Computed values

| Compound | Space group | Method | Volume [Å³ per atom] |
|---|---|---|---|
| tetragonal ordered Zr₀.₅Ti₁.₅Ge | I4mm | GGA-PBEsol | 16.7 |
| monoclinic MoS₃TaTe | P2/m | rVV10 | 21.0 |
| La2Fe2O3S2 | I4/mmm | r²SCAN | 16.2 |
| Ca3Ag2Zn | P4/mmm | GGA-PBEsol | 24.0 |
| monoclinic Br₂ClY | C2/m | rev-vdW-DF2 | 33.2 |
| Mo2Sb3 | C2/m | GGA-PBEsol | 20.6 |
| MgSc7Rh2Ag6 | I4mm | r²SCAN+rVV10 | 18.6 |
| Nb2MoSe6 | C2/m | r²SCAN+D3(BJ) | 21.8 |